Compound & Symmetry & Method & Remark & Result \\
\hline
orthorhombic Fr$_2$Mn$_2$BrCl$_5$ & Amm2, no. 38 & r²SCAN+rVV10 & not the ground state & total magnetic moment per atom 1.0 Bohr magnetons per atom \\
CrAlF6 & R-3 & PBEsol+U+SOC & - & conduction-band effective mass 2.54 m_e \\